Simulation summary

formula, space group, method, result
Fr2ZnS2, #72, r2SCAN+rVV10, 44 component of the elastic stiffness tensor in Voigt notation 2.6 GPa; 55 component of the elastic stiffness tensor in Voigt notation 16.1 GPa; 66 component of the elastic stiffness tensor in Voigt notation 2.7 GPa
AgZrF5, #71, GW (G0W0@r2SCAN), calculated minimum direct band gap 7.05 eV; VBM quasiparticle weight Z 0.79; quasiparticle weight at the conduction band minimum 0.87; calculated energy gap including spin-orbit interaction 6.52 eV; calculated min. direct gap (incl. SOC) 6.94 eV
CoAlO3, #148, r2SCAN+U, nearest-neighbour bond length d(Al–O) 1.85 Å; nearest-neighbour bond length d(Co–O) 1.91 Å
C11H15FN2O5, #5, r2SCAN+rVV10, E(VB) − E(VB−1) 0.07 eV
HfTa2Te6, #12, r2SCAN+rVV10, J_s 0.030 T; spin polarization P at the Fermi energy -2 %
Cs2PdCdH6, #225, r²SCAN, nearest-neighbour bond length d(Pd–H) 1.64 Å; nearest-neighbour bond length d(Cd–H) 2.86 Å; nearest-neighbour bond length d(Cs–H) 3.24 Å
Ba3P2Se8, #14, r2SCAN+rVV10, Bader volume averaged over Ba sites 27.7 Å3; Bader volume averaged over P sites 14.6 Å3; Bader volume averaged over Se sites 33.4 Å3
C13H17BO3, #2, r2SCAN+rVV10, calculated energy gap 2.94 eV
C7H10FO7PS, #2, r2SCAN+rVV10, C 2p orbital occupancy per atom 2.8; barycentre of the filled part of the C 2p band referenced to the valence band edge E_v -4.36 eV; H 1s orbital occupancy per atom 0.5; barycentre of the filled part of the H 1s band referenced to the valence band edge E_v -6.43 eV; P 3p orbital occupancy per atom 1.3; barycentre of the filled part of the P 3p band referenced to the valence band edge E_v -6.06 eV
BaBS3, #1, r2SCAN+rVV10, 44 component of the elastic stiffness tensor in Voigt notation 11.2 GPa; 55 component of the elastic stiffness tensor in Voigt notation 14.7 GPa; 66 component of the elastic stiffness tensor in Voigt notation 17.5 GPa; 14 component of the elastic stiffness tensor in Voigt notation 2.6 GPa; 15 component of the elastic stiffness tensor in Voigt notation -6.5 GPa; 16 component of the elastic stiffness tensor in Voigt notation 0.4 GPa
GeAt2, #166, r2SCAN shifted to the HSE06 gap + SOC, "ordinary refractive index at 589 nm 4.45; n (E ∥ c, λ = 589 nm) 3.65"
Sc2ZrCo, #63, r²SCAN, absorptive part of the interband relative permittivity at 0.5 eV 58; absorptive part of the interband relative permittivity at 0.75 eV 44; absorptive part of the interband relative permittivity at 1 eV 35; absorptive part of the interband relative permittivity at 1.25 eV 28; absorptive part of the interband relative permittivity at 1.5 eV 25; absorptive part of the interband relative permittivity at 2 eV 21
FeRh, R-3m, r²SCAN, nearest-neighbour bond length d(Fe–Rh) 2.62 Å
Mg14ZnVO16, #123, r2SCAN+U shifted to the HSE06 gap, "direct absorption onset at α = 1 μm⁻¹ 5.12 eV; calculated onset–gap separation (E_onset − E_gap) 2.23 eV; direct absorption onset at α = 10 μm⁻¹ 5.19 eV; α at 589 nm (direct transitions only) 0.00 per μm; ideal solar cell efficiency η (thickness L = 0.5 μm, direct absorption) 0.2 %"
Tl2PdCr2S6, C2/m, r²SCAN, size of the spin moment per chromium atom with spin-orbit interaction included 2.72 μ_B
ordered Sn0.5Ge0.5F3, #12, r²SCAN, nearest-neighbour bond length d(Ge–F) 1.80 Å; nearest-neighbour bond length d(Sn–F) 2.49 Å